First-principles data

crystal & symmetry & system & functional & result \\
\hline
La₃Co₂Ni₄ & C2/m, monoclinic & yttrium substitutional on lanthanum (site 2 of 2), 1 out of 9 & HSE03 & mean density of states in a window of roughly ±0.4 eV centred on EF 0.535 states/eV per atom \\
Cr₃Al & Pm3̄n, cubic & - & DFT (r2SCAN) & mean density of states in a window of roughly ±0.4 eV centred on EF 0.634 states/eV per atom \\
Ti₂VO₆ & Pnnm, orthorhombic & (001) facet, film thickness 12.4 Å & DFT (r2SCAN) & valence band maximum below the vacuum level 4.43 eV \\
IrRhZnSi & F-43m & (110) surface, 10.4 Å film & PET-MAD-S 1.6 (machine-learned potential) & surface energy per unit area 1.59 J m-2 \\